Crystal, Case, Method, Remark, Result
Sb-doped cubic SrTiO3 (Pm-3m) with 12.5% of the Ti sites substituted (2.1×10²¹ cm⁻³), "neutral dopants in a periodic supercell, undoped r2SCAN lattice parameters, without SOC", HSE06 on r2SCAN geometries, this method missed its lab check; forms that distort the whole host were lower, "calculated electron-induced band gap change in the pristine host (jellium model, equal carrier density) 0.125 eV; optical effective mass for the same electron doping modelled by a uniform neutralising background instead of dopants 0.715 m0; unscreened ωp of the jellium-compensated pristine host at equal electron concentration 2.01 eV"
GaSb (space group F-43m) doped with 5.5×10²⁰ cm⁻³ Si occupying 3.12% of the Ga sublattice, "periodic doping, neutral charge state, lattice vectors held at pristine r2SCAN+rVV10 values, SOC off", LAK on r2SCAN geometries, the same calculation in HSE06 missed its lab check, "calculated electron-induced band gap change in the pristine host (jellium model, equal carrier density) -0.005 eV"